DFT results

1. Ag5Al in P-62m: r2SCAN calculated density 9.31 g cm⁻³, decomposition energy ΔEd (compound minus competing phases) 24 meV per atom, E_coh 3.02 eV atom⁻¹, N(EF) 0.23 per eV per atom
2. Heusler Co2VAl: r2SCAN calculated density 6.96 g cm⁻³, decomposition energy ΔEd (compound minus competing phases) -82 meV per atom, E_coh 4.85 eV atom⁻¹, N(EF) 0.28 per eV per atom
3. Ni3Ge2 in P6_3/mcm: r2SCAN calculated density 8.49 g cm⁻³, decomposition energy ΔEd (compound minus competing phases) 48 meV per atom, E_coh 4.57 eV atom⁻¹, N(EF) 0.56 per eV per atom
4. Ga15AlHfSn7O40 in P1: r²SCANh calculated density 5.95 g cm⁻³, decomposition energy ΔEd (compound minus competing phases) 93 meV per atom
5. Lu2Hf3Si4 in Pnma: r2SCAN calculated density 9.72 g cm⁻³, decomposition energy ΔEd (compound minus competing phases) 14 meV per atom, E_coh 6.01 eV atom⁻¹, N(EF) 0.63 per eV per atom
6. cubic Cu2S: r2SCAN calculated density 6.26 g cm⁻³, decomposition energy ΔEd (compound minus competing phases) 97 meV per atom, E_coh 3.71 eV atom⁻¹, N(EF) 0.01 per eV per atom; vs experiment: density = 5.6 g/cm³ (β, cubic CaF2 type); Cu2S (phase not stated): cohesive energy = 3.55 eV per atom (heats of formation)
7. RbScF4 in Cmc2_1: r2SCAN calculated density 3.29 g cm⁻³, decomposition energy ΔEd (compound minus competing phases) 18 meV per atom, E_coh 5.26 eV atom⁻¹
8. BaMg2(AsO4)2 in R-3: r2SCAN calculated density 4.55 g cm⁻³, decomposition energy ΔEd (compound minus competing phases) -21 meV per atom, E_coh 4.96 eV atom⁻¹
9. K3GaSb2 in Ibam: r²SCAN+rVV10 calculated density 3.21 g cm⁻³, decomposition energy ΔEd (compound minus competing phases) 14 meV per atom, E_coh 2.43 eV atom⁻¹
10. Rb3AlO3 in P21/c: r2SCAN calculated density 3.89 g cm⁻³, decomposition energy ΔEd (compound minus competing phases) 17 meV per atom, E_coh 4.14 eV atom⁻¹
11. BaTe in P63/mmc: r²SCAN+rVV10 calculated density 5.10 g cm⁻³, decomposition energy ΔEd (compound minus competing phases) 40 meV per atom, E_coh 4.44 eV atom⁻¹; vs experiment: BaTe (Fm-3m): cohesive energy = 707 kJ/mol (heats of formation); BaTe (phase not stated): density = 5.13 g/cm³ (cubic)
12. RbThSnP3 in Cmcm: r²SCAN+rVV10 calculated density 4.88 g cm⁻³, decomposition energy ΔEd (compound minus competing phases) 144 meV per atom, E_coh 4.29 eV atom⁻¹